We ran r²SCAN+rVV10 on polar orthorhombic Hf$_{0.5}$Zr$_{0.5}$O$_{2}$ (space group 29) with cation-site Ca at 6.25% and compensating O vacancies on 3.12% of the O sublattice (ε = +2% (biaxial), (001) film, Hf$_{15}$Zr$_{15}$Ca$_{2}$O$_{62}$ SQS supercell, uniform P reversal along the tetragonal-mediated path) (remark: not checked against measurements; the tetragonal structure is distorted; the reversed state isn't stable) and found that its E$_{b}$ to reach the tetragonal phase is 30.3 meV per formula unit.